C at the asymmetric 31° grain boundary (-5 -3 4)/(-3 2 1) in θ-CuAl2, lowest arrangement found, 5.44 solute atoms per nm²
functional: r²SCAN
remark: not checked against measurements; the solute changed the boundary's structure; a lower structure may exist
segregation energy from its most stable site in bulk CuAl2 (negative if bound) (mean per solute atom): -0.68 eV